{"compound": "C12H16CdN2Se8", "space_group": "C2/m, no. 12", "method": "r²SCAN+D3(BJ)", "mean atomic volume [Å³ per atom]": 15.0}
{"compound": "SnGeSb", "space_group": "P-3m1, no. 164", "method": "DFT (r2SCAN)", "mean atomic volume [Å³ per atom]": 35.0}
{"compound": "Mg2Pb5S5Se2", "space_group": "Cm, no. 8", "system": "-3% strain applied along the [010] axis", "method": "DFT (r2SCAN)", "mean atomic volume [Å³ per atom]": 24.6}
{"compound": "niobium digermanide", "space_group": "Pnma, no. 62", "method": "r²SCAN+D3(BJ)", "mean atomic volume [Å³ per atom]": 16.8}
{"compound": "In2Cu2BiSb (indium copper bismuth antimonide)", "space_group": "P-4m2, no. 115", "system": "under an applied pressure of 1 GPa", "method": "DFT (PBEsol)", "mean atomic volume [Å³ per atom]": 22.0}
{"compound": "CdHg3S4 (cadmium mercury sulfide)", "space_group": "Pmm2, no. 25", "method": "DFT (PBEsol)", "mean atomic volume [Å³ per atom]": 25.3}
{"compound": "CaLa2O4 (calcium lanthanum oxide)", "space_group": "Cmcm, no. 63", "method": "DFT (PBEsol)", "mean atomic volume [Å³ per atom]": 16.2}
{"compound": "MoSiC2", "space_group": "P-4m2, no. 115", "system": "under an applied pressure of 5 GPa", "method": "DFT (PBEsol)", "mean atomic volume [Å³ per atom]": 11.4}
{"compound": "Zr3Nb3Ir2", "space_group": "Pmm2", "method": "DFT (PBEsol)", "mean atomic volume [Å³ per atom]": 17.8}
{"compound": "MgLi2SnSe4 (magnesium lithium tin selenide)", "space_group": "I-4, no. 82", "method": "r²SCAN+SOC", "mean atomic volume [Å³ per atom]": 25.8}
{"compound": "Ca2HfO4", "space_group": "I4/mmm", "system": "at 15 GPa", "method": "hybrid DFT (HSE06)", "mean atomic volume [Å³ per atom]": 12.9}
{"compound": "Ca2MgRhO6 (calcium magnesium rhodium oxide)", "space_group": "R-3, no. 148", "method": "DFT (PBEsol)", "remark": "not the ground state; doubtful", "mean atomic volume [Å³ per atom]": 11.3}